Compound  Space group  Functional  Result
MnZr5Sb3  P-62m, no. 189  r2SCAN  first-neighbor distance r(Mn–Mn) 2.50 Å; Zr–Mn nearest-neighbor distance 2.77 Å; first-neighbor distance r(Zr–Zr) 2.89 Å; Zr–Sb nearest-neighbor distance 2.93 Å
LiMo4O22P4  P-1, no. 2  r²SCAN+U  P–O nearest-neighbor distance 1.50 Å; Mo–O nearest-neighbor distance 1.65 Å; Li–O nearest-neighbor distance 2.07 Å
Sr2GaTiS5  Cmc21  r2SCAN  Ga–S nearest-neighbor distance 2.22 Å; Ti–S nearest-neighbor distance 2.35 Å; Sr–S nearest-neighbor distance 2.99 Å
quadruple perovskite Mn4Cu3BiO12  -  r²SCAN+U  Mn–O nearest-neighbor distance 1.93 Å; Cu–O nearest-neighbor distance 1.95 Å; Bi–O nearest-neighbor distance 2.57 Å
CaNd2S2F4  I4/mmm  r2SCAN  Ca–F nearest-neighbor distance 2.37 Å; Nd–F nearest-neighbor distance 2.53 Å; Nd–S nearest-neighbor distance 2.90 Å
BiTi7  I4/mmm, no. 139  r2SCAN  first-neighbor distance r(Ti–Ti) 2.86 Å; Ti–Bi nearest-neighbor distance 2.89 Å
C11H11CdN3O8  P-1, no. 2  r²SCAN+rVV10  first-neighbor distance r(C–C) 1.37 Å; Cd–N nearest-neighbor distance 2.23 Å
UCrPb2O6  C2/m, no. 12  r²SCAN+U  Cr–O nearest-neighbor distance 2.00 Å; U–O nearest-neighbor distance 2.10 Å; Pb–O nearest-neighbor distance 2.58 Å
PtLa6Br10  P-1, no. 2  r²SCAN+rVV10  La–Pt nearest-neighbor distance 2.83 Å; La–Br nearest-neighbor distance 3.01 Å
Ir2RhCo2Ca2B4  Fmmm, no. 69  r2SCAN  Co–B nearest-neighbor distance 2.07 Å; Ir–B nearest-neighbor distance 2.09 Å; Rh–B nearest-neighbor distance 2.12 Å; Ca–Ir nearest-neighbor distance 3.02 Å
Cs4As2O7  C2, no. 5  r2SCAN  As–O nearest-neighbor distance 1.67 Å; Cs–O nearest-neighbor distance 2.92 Å
InRuSc4  C2/c, no. 15  r2SCAN  Sc–Ru nearest-neighbor distance 2.60 Å; Sc–In nearest-neighbor distance 3.01 Å